With PBEsol, we obtain for a (100)-oriented surface of AlB2Fe2 in Cmmm (8.7 Å thick layer) a vacuum work function of 4.9 eV.
Calculations on a 2D sheet of BiSb3Se2Te4 in Pm (1L nanosheet) with HSE06@PBE (remark: doubtful) yield an E_vac − E_CBM of 3.9 eV.
Calculations on B2 CuSc in Pm-3m with WC yield an electronic DOS in a window of about ±0.4 eV centered on the Fermi energy of 0.830 states/eV per atom.
With LDA, we obtain for a film, in (001) orientation, of O2Ti (around 9 angstroms thick, outermost oxygen swapped out for selenium) an E_vac − E_VBM of 6.7 eV.